Relaxed structures from a DFT study of gaseous Cr(OAc)3; name: tris(acetato)chromium

They can include metastable forms and fragments. An ion may have rearranged or come apart. Learned potentials proposed many of the starting structures.

The neutral form of Cr(OAc)3 (6 C, 1 Cr, 9 H and 6 O atoms, quartet), relaxed in ωB97X-D3(BJ):
22
pbc="F F F"
Cr 0.002 0.026 0.02
O -0.112 1.994 -0.323
C -1.105 2.045 0.475
C -1.841 3.324 0.728
O -1.46 0.95 1.023
H -1.16 4.179 0.63
H -2.63 3.418 -0.035
H -2.313 3.303 1.719
O -0.932 -0.45 -1.684
C 0.202 -0.728 -2.195
C 0.324 -1.253 -3.592
O 1.224 -0.568 -1.45
H -0.486 -0.857 -4.219
H 0.228 -2.35 -3.552
H 1.308 -1.003 -4.008
O 0.062 -1.747 0.943
C 0.905 -1.258 1.766
C 1.515 -2.09 2.85
O 1.226 -0.035 1.6
H 2.424 -2.562 2.444
H 0.82 -2.881 3.158
H 1.801 -1.458 3.701

The cation of Cr(OAc)3 (6 C, 1 Cr, 9 H and 6 O atoms, charge +1, triplet), relaxed in ωB97X-D3(BJ):
22
pbc="F F F"
Cr 0.056 -0.074 0.086
O 0.098 1.901 -0.24
C -1.024 1.972 0.328
C -1.789 3.208 0.599
O -1.477 0.791 0.663
H -1.203 4.089 0.311
H -2.729 3.168 0.026
H -2.053 3.244 1.667
O -0.96 -0.633 -1.545
C 0.138 -0.663 -2.162
C 0.34 -1.067 -3.57
O 1.132 -0.266 -1.407
H -0.582 -1.498 -3.977
H 1.174 -1.782 -3.631
H 0.626 -0.171 -4.145
O 0.125 -1.797 0.909
C 0.911 -1.316 1.813
C 1.437 -2.115 2.938
O 1.166 -0.063 1.648
H 1.591 -3.156 2.622
H 0.667 -2.11 3.73
H 2.355 -1.663 3.334

The anion of Cr(OAc)3 (6 C, 1 Cr, 9 H and 6 O atoms, charge -1, quintet), relaxed in ωB97X-D3(BJ):
22
pbc="F F F"
Cr 0.034 -0.057 -0.243
O 0.018 2.581 -0.211
C -0.991 2.29 0.454
C -1.872 3.385 1.045
O -1.366 1.085 0.689
H -1.467 4.38 0.814
H -2.891 3.292 0.638
H -1.94 3.251 2.136
O -0.8 -0.232 -2.195
C 0.248 -0.843 -2.559
C 0.359 -1.374 -3.972
O 1.192 -1.038 -1.736
H -0.229 -0.754 -4.663
H -0.05 -2.397 -3.99
H 1.412 -1.417 -4.284
O -0.108 -2.162 1.337
C 0.789 -1.481 1.865
C 1.485 -1.963 3.132
O 1.188 -0.352 1.404
H 2.573 -1.992 2.967
H 1.121 -2.958 3.425
H 1.294 -1.244 3.945
